formula	space group	case	functional	remark	result
h-BN	P63/mmc	Al on B's site next to N on B's site, at the measured lattice, charge 0, atom: Al with 4 N at 1.75 to 2.08 Å, part of the defect	HSE06 ΔSCF on r²SCAN geometries	such values missed their lab check, which had only other elements	Al 2p binding energy minus that of aluminum substituting for boron in charge state 0 0.17 eV
amorphous Al₂O₃ film on amorphous InGaZnO₄	-	Al atom (bonded to 4 O at 1.76 to 1.86 Å and 1 F at 1.91 Å; bonded to the added F; 0.2 Å into the amorphous InGaZnO4 from the interface) at an O vacancy with added F (charge +1; 0.7 Å into the amorphous Al2O3 from the interface) in a stack	PBEsol ΔSCF on HSE06 geometries	atoms' shifts narrowly missed their lab check; one small model of the interface; includes a wider rearrangement of the stack; the frozen core made Al's shifts 12% off in test molecules	Al 2p BE shift vs. the same atom without the defect 0.54 eV; Al 2p binding-energy shift excluding final-state screening, vs. the same atom with no defect 0.48 eV; final-state component of the Al 2p CLS vs. the same atom in the defect-free cell 0.06 eV
amorphous HfO₂ capacitor with Ti₃AlC(001) electrodes	-	Al atom (bonded to 1 F at 1.95 Å and 8 Ti at 2.72 to 3.19 Å; bonded to the added F; in the electrode's outer plane) at F on O's site (1.8 Å into the amorphous HfO2 from the electrode's outer plane) in a stack	LAK ΔSCF on r²SCAN geometries	atoms' shifts narrowly missed their lab check; one small model of the interface; the stack's own moments are left out; the frozen core made Al's shifts 12% off in test molecules	ΔEB(Al 2p) relative to the electrode-interior average without the defect 0.80 eV
β-phase Ga₂O₃(2̄01) with an amorphous Al₂O₃ overlayer	-	Al atom (bonded to 4 O at 1.80 to 1.88 Å; 1.9 Å from the defect's centre; 4.1 Å into the amorphous Al2O3 from the interface) at an O vacancy (charge +1; spin moment 1 μB; 4.4 Å into the amorphous Al2O3 from the interface) in a stack	HSE06 ΔSCF	atoms' shifts narrowly missed their lab check; one small model of the interface; the glass has partly ordered; the mean of any spin-split line; the frozen core made Al's shifts 12% off in test molecules	Al 2p BE shift vs. the same atom without the defect 0.31 eV
Al₂O₃-covered GaN(0001)	-	Al atom (bonded to 1 H at 1.61 Å and 4 O at 1.83 to 1.99 Å; bonded to the added H; 4.7 Å into the amorphous Al2O3 from the interface at the Ga face (0001) of GaN) at interstitial H (charge -1; 4.2 Å into the amorphous Al2O3 from the interface at the Ga face (0001) of GaN) in a stack	r²SCAN ΔSCF on HSE06 geometries	atoms' shifts narrowly missed their lab check; one small model of the interface; the glass has partly ordered; the frozen core made Al's shifts 12% off in test molecules	Al 2p BE shift vs. the same atom without the defect -1.41 eV
Al₂O₃ on a 4H-SiC(0001) substrate	-	Al atom (bonded to 2 O at 1.77 to 1.78 Å and 1 C at 1.97 Å; 1.9 Å from the defect's centre; 1.1 Å into the amorphous Al2O3 from the interface at the C face (000-1) of 4H-SiC) at an O vacancy (charge 0; 1.8 Å into the amorphous Al2O3 from the interface at the C face (000-1) of 4H-SiC) in a stack	HSE06 ΔSCF	atoms' shifts narrowly missed their lab check; one small model of the interface; the frozen core made Al's shifts 12% off in test molecules	Al 2p XPS peak shift toward higher binding energy from the average position inside the amorphous Al₂O₃ before the defect is introduced -0.85 eV
Al₂O₃-covered, arsenic-terminated In₀.₅Ga₀.₅As(001)	-	Al atom (bonded to 5 O at 1.84 to 2.12 Å and 1 As at 2.73 Å; bonded to the added O; 1.4 Å into the amorphous Al2O3 from the interface) at an As dangling bond (backed by one Al, one Ga and one In) with added OH (charge -1; spin moment 1 μB; 0.1 Å into the In0.5Ga0.5As from the interface) in a stack	r²SCAN ΔSCF on HSE06 geometries	atoms' shifts narrowly missed their lab check; one small model of the interface; the alloy is an ordered stand-in; the mean of any spin-split line; the passivant doesn't stay bonded at the defect; the defect has rebonded away from its first site; the frozen core made Al's shifts 12% off in test molecules	Al 2p XPS peak shift toward higher binding energy from the average position inside the amorphous Al₂O₃ before the defect is introduced -0.77 eV